Calculated properties

Nb(110)/LiTaO3(11-20) interface by r²SCAN+rVV10 (remark: this method failed a lab check: work of separation) → interfacial work of separation 2.43 J/m2
LaH2(110)/BaSrTi2O6(100) [perovskite (110)] interface by r²SCAN+rVV10 (remark: this method failed a lab check: work of separation) → interfacial work of separation 2.13 J/m2
BaCu2Se2(001)/tetragonal PbTiO3(100) interface by r²SCAN+rVV10 → interfacial work of separation 0.93 J/m2, minimum distance across the interface d_min 2.52 Å, interface dipole -0.62 eV
HfSi(001)/TeO2(110) interface by r²SCAN+rVV10 (remark: this method failed a lab check: work of separation) → interfacial work of separation 1.77 J/m2